DFT results

According to transition-state theory on optB88-vdW//r2SCAN+rVV10, tricarbonyl(2,3-dimethylbutadiene)ruthenium adsorbed on a full inhibitor layer of butanal (bound by butanal → C4H7O* + ½ H2; 3.8 per nm²), less one molecule per cell, on bare Ru(0001) (1.57 nm² cell, gas at 10 Pa) (remark: not checked against measurements; it binds more strongly between the inhibitors; with estimated vibrations) has a log10 of the fractional coverage of physisorbed or chemisorbed intact molecules in equilibrium with the gas at 250 °C, not counting reactions of -9.2.

At the optB88-vdW//rev-vdW-DF2 level, the bond-breaking step MoO₂Cl₂* → MoOCl₂* + O* on hydrogen-precovered molybdenum (110), 10.7 H nm⁻² (1.12 nm² surface supercell) (remark: the same calculation in rev-vdW-DF2 missed its lab check on clean surfaces' barriers; the layer rearranges into a higher form than its reference, and a lower one may exist) shows a transition-state energy referenced to the vapor-phase reactant of -3.68 eV and a difference in gas-referenced transition-state energy between the covered and clean surfaces (covered − clean) of 1.03 eV.

At the rev-vdW-DF2 level, a layer of adsorbed CH₃C on Si-terminated TiSi(210) (lattice parameters b < c < a) (0.97 nm² surface supercell) (remark: a forced packing, past saturation) shows a surface work function at 11.3 adsorbates/nm² of 3.50 eV and an average Bader charge per adsorbate at a coverage of 11.3 nm⁻² of -1.44 e.

At the HSE06 on r2SCAN geometries level, an O atom (bonded to 2 In and 2 Ga; 3.03 Å from the defect) at an O vacancy holding one H (charge -1; as H on metal; the missing O was bonded to 2 In and 1 Ga; nearest metals Ga at 1.7 Å, In at 2.1 Å, Zn at 2.7 Å, In at 3.4 Å and Zn at 3.5 Å) in amorphous phase of In-Ga-Zn-O with 4:2:3 cation stoichiometry (remark: such values missed their lab check; a learned potential made the glass; it may ionize in a larger cell; metals trap two of the electrons, and in HSE06 such forms are almost never as stable as charge +1; includes a lasting rearrangement of the glass) shows an oxygen-17 quadrupolar coupling C_Q of 4.52 MHz.